DFT results

4H-carborundum, (Ti_{Si}–H_{i}) defect complex, 4H polytype, charge 0, spin 1/2, on the quasi-cubic site of Si, about Cs symmetry, nucleus: C with 4 Si at 1.89 to 1.91 Å, 5.15 Å from the atom with the most spin by DD-PBE0 on HSE06 geometries (remark: this charge is never the stable one) => ¹³C isotropic hyperfine parameter a_iso 9.74 MHz, dipolar ¹³C hyperfine coupling constant T (A∥ = a_iso + 2T) 1.12 MHz, integrated spin magnetization in the atom's Voronoi volume 0.011 electrons